Computed values

## Sr5MgO6 in C2/m
DFT (LDA) results
calculated band gap: 3.23 eV

## CsK3Cl4 in Cmmm
DFT-HSE06 results
calculated band gap: 6.20 eV

## Cs2SrF4 in I4/mmm, at 4 gigapascals
DSH results
calculated band gap: 11.44 eV

## Rb2PbF2Cl2 in I4/mmm, same cell size and shape as Cs2PbF2Cl2
DFT-HSE06 results
calculated band gap: 4.63 eV

## Zr4CN3 in Pm, same cell size and shape as Nb4CN3
DFT-HSE06 results
calculated band gap: 0.00 eV

## ordered Sc0.5Al0.5N in P4/mmm
DFT-PBEsol results
calculated band gap: 0.57 eV

## TaRu2Cu in Fm-3m, same cell size and shape as TaRu2Al
BEEF-vdW results
calculated band gap: 0.00 eV

## CdZnSeTe in Pmm2
SOGGA results
calculated band gap: 0.54 eV

## SbRh3 in Pm-3m, +2.4% isotropic strain within the (001) plane
DFT-PBEsol results
calculated band gap: 0.00 eV

## CaCdNH in P63mc
DFT-r2SCAN results
calculated band gap: 1.48 eV

## Ag2LiAsTe2Se2 in C2
optB88-vdW results
remark: doubtful: the gap is so narrow that the bands may be crossed or inverted
calculated band gap: 0.08 eV

## HfZr2S6 in C2/m
DFT-r2SCAN results
calculated band gap: 1.26 eV